DFT results

When a complex of the C vacancy and Ga at the Si position (VC–GaSi) in 4H-SiC (4H polytype, charge -1, on the C site with 4 Si at 1.89 Å and the Si site with 4 C at 1.89 to 1.90 Å, atom: Ga with 3 C at 1.99 to 2.08 Å, part of the defect) is calculated with DFT (r2SCAN) (remark: the vacancy's electrons may be shared out unevenly), the net Bader charge on Ga in the ground state is 1.01 e.

When Ta diffusion by exchange with a vacancy in niobium boride NbB2 in #191 (on the Nb sublattice, in a pair with one Nb vacancy) is calculated with DFT (r2SCAN) (remark: not checked against measurements; the ideal crystal is unstable in this method; activation energies built on it missed their lab check), the barrier to migration parallel to the (001) plane is 6.23 eV, the Em (3D), upper bound is 8.46 eV and the peak energy of the highest impurity–vacancy exchange step, measured from the most strongly bound impurity–vacancy pair is 6.23 eV.

We ran ωB97M-V/SMD//B3LYP-D4 on aqueous-phase Si–C scission by HF in the SiF3-CH2Si(OH)3 cluster model of SiC or SiCO (extra explicit waters: 3, etchant: 1 M, mechanism: associative) (remark: this method missed its lab check; the change with temperature is unreliable) and found that its Gibbs energy of activation at 80 °C taken as the largest increase from the reactants or any preceding minimum is 144.9 kJ/mol and its log10 of the pseudo-first-order Eyring rate constant per bond in s⁻¹ at 80 °C and 1 mol/L etchant is -8.6.

We ran LAK on r²SCAN geometries on an O atom (neighbours Ga at 1.81 Å (which has 3 O), Ga at 1.82 Å (4 O), Zn at 2.05 Å (5 O); 3.06 Å from the defect) at an O vacancy holding one H (charge 0; as H on metal; the missing O was bonded to 2 Ga and 1 Zn; nearest metals Ga at 1.6 Å, Ga at 1.9 Å, Zn at 2.3 Å, Ga at 3.0 Å and Ga at 3.3 Å) in amorphous Ga-Zn-O with Ga:Zn = 5:1 (remark: not checked against measurements; a learned potential made the glass; this form is never the stable one in HSE06) and found that its isotropic component of the ¹⁷O hyperfine tensor is -28.3 MHz, its ¹⁷O HFC tensor principal value of least magnitude is -16.8 MHz, its principal value of A(¹⁷O) with the second-largest magnitude is -17.1 MHz and its largest-magnitude principal value of the ¹⁷O hyperfine tensor is -51.1 MHz.

When a complex of F at the O position and F at the O position (FO–FO) in cubic Y2O3 in #206 (charge +1, spin 1/2, about C1 symmetry, nucleus: F with 4 Y at 2.28 to 2.49 Å, part of the defect, 2.32 Å from the atom with the most spin) is calculated with hybrid DFT (HSE06) (remark: this charge is never the stable one; in a test radical the isotropic part was over 25% off the all-electron value), the isotropic part of the fluorine-19 hyperfine coupling is 224 MHz and the anisotropic hf coupling A_aniso of ¹⁹F (A∥ = A_iso + 2A_aniso) is 27.6 MHz.

We ran hybrid DFT (HSE06) on a complex of Na at the Mg position and N at the O position (NaMg–NO) in periclase (MgO) (charge +3, spin 1/2, about C1 symmetry, nucleus: O with 1 N at 1.36 Å, 3 Mg at 2.12 to 2.34 Å and 1 Na at 2.21 Å, 1.36 Å from the atom with the most spin) and found that its oxygen-17 hyperfine interaction tensor eigenvalue closest to zero is 11.3 MHz, its principal component of A(¹⁷O) with the second-largest magnitude is 13.7 MHz, its largest-magnitude principal value of the ¹⁷O hyperfine tensor is -80.5 MHz and its core-polarisation term of the isotropic ¹⁷O HFCC is 23.6 MHz.

When a complex of W at the Hf position and Ga at the Hf position (WHf–GaHf) in ordered Hf0.5Zr0.5O2 in #7 (polar orthorhombic phase, Hf and Zr in alternate (001) planes, charge 0, spin 1/2, about C1 symmetry, nucleus: W with 7 O at 1.89 to 2.28 Å, part of the defect and with the most spin) is calculated with hybrid DFT (HSE06), the net spin within the atom's Voronoi cell is 0.755 electrons, the net s-electron spin within the atom's projector augmented-wave sphere is 0.042 electrons, the p-projected spin magnetization within the atom's PAW sphere is 0.003 electrons and the d-orbital spin population in the atom's PAW sphere is 0.737 electrons.

We ran DD-PBE0 on HSE06 geometries on Ti at an interstitial site (Ti_{i}) in diamond-cubic Ge (at the measured lattice, charge +2, spin 1, about C3v symmetry, nucleus: Ti with 10 Ge at 2.57 to 2.93 Å, part of the defect and with the most spin) and found that its net spin within the atom's Voronoi cell is 1.339 electrons.

When F on O's site in amorphous In-Ga-Zn oxide (In:Ga:Zn = 1:3:6) (mean over sites) is calculated with DD-PBE0 (remark: a learned potential made the glass; not checked against measurements; some of its traps are shallow in r2SCAN, and may ionise in a larger cell), the (-/+) thermodynamic transition level below the conduction band edge is -0.08 eV.

When a complex of Be at the Ga position and As at the N position (BeGa–AsN) in wurtzite GaN (defect charge of +1) is calculated with DFT (r2SCAN), the Bader atomic charge at a single Ga site (distance to defect centre: 3.2 Å) is 1.62 e, the Bader atomic charge at a single Ga site (distance to defect centre: 3.5 Å) is 1.62 e, the Bader atomic charge at a single Ga site (distance to defect centre: 3.6 Å) is 1.61 e, the Bader atomic charge at a single N site (distance to defect centre: 3.6 Å) is -1.60 e, the Bader charge on a single Ga atom at 3.7 Å from the defect centre, the lower of 2 distinct values there is 1.55 e and the net Bader charge of one gallium atom located 3.7 Å from the center of the defect, for the higher-valued of 2 kinds of site there is 1.61 e.

We ran DD-PBE0 on O_i in a-Ga2O3 (remark: a learned potential made the glass; not checked against measurements; it may sooner change its charge at most sites; a lower hop is often missed) and found that its standard deviation over sites of the lowest single-hop barrier (charge 0, the O-O bond passes to another pair of O) is 0.25 eV.

We ran PBEsol ΔSCF on HSE06 geometries on a Si atom (bonded to 4 O at 1.59 to 1.70 Å; 2.7 Å from the defect's centre; 1.6 Å into the amorphous SiO2 from the interface) at an O vacancy with added 2 H (charge +4; 0.3 Å into the amorphous HfO2 from the interface) in a stack of amorphous HfO2 on amorphous SiO2 (remark: atoms' shifts narrowly missed their lab check; one small model of the interface; includes a wider rearrangement of the stack; an unsure alignment; the passivant doesn't stay bonded at the defect; the frozen core made Si's shifts 12% too large in test molecules) and found that its Si 2p core-level shift with respect to the mean binding energy in the interior of a-SiO2 without the defect is 1.80 eV, its initial-state contribution to the Si 2p core-level shift relative to the mean line position inside defect-free amorphous SiO2 is 1.98 eV and its screening contribution to the Si 2p binding-energy shift with respect to the average inside the a-SiO2 without the defect is -0.18 eV.